DFT results

Compound & Case & Theory & Remark & Result \\
\hline
formation of Co(CO)₂(NO)* and CO* from Co(CO)₃(NO)* on the Al/Co-terminated (110) facet of CoAl already carrying 17.6 Co adatoms per nm² & 0.91 nm² cell & RPBE//rev-vdW-DF2 & may include the slab's own magnetism; it may split as it lands; only an estimate, as no saddle converged; further bonds break past the saddle & activation barrier relative to the adsorbed reactant 0.54 eV \\
hydroxylated monoclinic ZrO₂ (001) slab, 7.5 bridging OH per nm², 5.6 OH per nm² replaced by Br & removal of one surface atom as ZrBr4(g), 1.07 nm² cell & HSE06//r²SCAN+rVV10 & not checked against measurements; an upper bound & removal energy at the easiest site found, with any ligands taken from the surface 2.19 eV \\